Task: estimate the PBE result for a (001)-oriented surface of Ni$_{2}$GeSi in P2$_{1}$, no. 4 (t$_{film}$ = 13.7 Å).
Answer: electronic density of states near the Fermi level (within about 0.2 eV) 0.425 states/eV per atom

Task: estimate the MACE-MPA-0 (machine-learned potential) result for a (100)-oriented surface of Ni$_{2}$PI in Pmn2$_{1}$, no. 31 (t$_{film}$ = 5.2 Å).
Answer: surface formation energy 0.20 J m⁻²

Q: What does PET-OMat-S (machine-learned potential) give for a neutral S-on-Se antisite in Pb4S2SeTe in R3m (under -2% of biaxial strain in the (0001) plane, 32-atom cell, from the pure elements)?
A: The formation energy E$_{f}$ is 0.04 eV.

Task: estimate the AM05 result for a neutral oxygen vacancy defect (next to 1 Ti and 2 V) in TiVO$_{4}$ in Cmmm, no. 65 (24 atoms per supercell, pure elements as reference) (remark: doubtful: it includes the strain energy of another functional's geometry).
Answer: formation energy E$_{f}$ 3.51 eV